DFT results

In₂AlN₃(100) surface (I4̄m2, No. 119), slab thickness = 5.1 Å by HSE12 => ionization energy 5.80 eV
PbAt₂ (R3̄m, No. 166), ultrathin sheet, N = 3 layers by rev-vdW-DF2 => ionization energy 5.87 eV
ordered AgCl₀.₅Br₀.₅(100) surface (Fmm2, No. 42), slab thickness = 5.6 Å by r2SCAN => ionization energy 6.22 eV
GaAlSe₃, ultrathin sheet by WC => ionization energy 6.11 eV
In₃Ga₂As₃Sb₂(100) surface (Imm2, No. 44), slab thickness = 6.5 Å by r2SCAN => ionization energy 4.75 eV
MnPbTeO6 (P312), (11-20) surface, 10.2 Å film by PBEsol (remark: not the ground state) => ionization energy 5.94 eV
Cs₂SnCl₃Br(100) surface (I4mm, No. 107), slab thickness = 8.2 Å by HISS+SOC => ionization energy 5.40 eV
LiInI₄O₁₂ (P1̄, No. 2), ultrathin sheet, 1L nanosheet by GAM => ionization energy 6.86 eV